Simulation summary

We ran rev-vdW-DF2 on the TaPt(001) surface (space group Pmma) (9.9 Å film) and found that its work function Φ is 4.44 eV.
When the (100) surface of Y2Rh2Au (space group P4/mbm) (10.7 Å film) is calculated with WC, the calculated band gap E_g is 0.00 eV.
We ran PET-OMat-S (machine-learned potential) on Ni₅Ag₃ (space group Cmmm) and found that its Hill-averaged shear modulus G_H is 52.11 GPa, its isotropic Young's modulus in the Voigt–Reuss–Hill (VRH) scheme is 139.8 GPa, its Poisson's ratio ν_H in the Hill approximation is 0.341, its aggregate compressional wave velocity V_P is 4.732 km s⁻¹, its shear sound speed (polycrystalline) is 2.325 km s⁻¹ and its elastic Debye temperature θ_D is 328.2 K.
When the CsLiCdO₂(010) surface (space group P1̄) (11.2 Å film) is calculated with DFT-HSE06, the electron affinity χ is 1.73 eV.
When the MgVO₃(010) surface (space group Cmcm) (20.3 Å film) is calculated with r2SCAN+rVV10, the net magnetization is 0.20 Bohr magnetons per atom.
When FrAgF₅ (space group C2/m) is calculated with DFT-r2SCAN, the cell parameter a is 11.23 angstrom, the b is 4.213 angstrom, the unit-cell edge length c is 7.017 angstrom, the calculated density is 5.439 g/cm^3, the nearest-neighbor distance averaged over all atoms is 2.133 angstrom and the lattice angle β of the conventional cell is 128.4 degrees.
When RbScGaF₇ (space group Amm2) is calculated with rSCAN (remark: doubtful: it includes the strain energy of another functional's geometry), the RbSc₂F₇–RbGa₂F₇ mixing energy (Cmmm endmembers as reference) is 10.95 meV per atom.
We ran DFT-r2SCAN on the SrAu₂Ga₂Sn(112̄0) surface (space group P3̄m1) (9.0 Å film) and found that its work function Φ is 3.77 eV.
We ran DFT-HSE06 on the (001) surface plane of Co₂Ge (dicobalt germanide) (space group P4/nmm) (5.8 Å film) and found that its net magnetization is 1.04 Bohr magnetons per atom.
When a chlorine substitutional on bromine in YHBrI (space group P6₃mc) (1 in 8) is calculated with HSE06+D3(BJ), the calculated maximum gap around the Fermi energy is 4.047 eV and the calculated highest occupied to lowest unoccupied eigenvalue gap is 4.047 eV.
We ran r2SCAN+SOC on Ba2NiSbO6 (space group I4/mmm) and found that its average DOS within approximately ±0.4 eV of the Fermi level is 0.180 states/eV per atom.
When BeZn2Se2Te (space group P3m1) is calculated with CHGNet 0.3.0 (machine-learned potential), the average volume per atom is 23.1 Å^3/atom.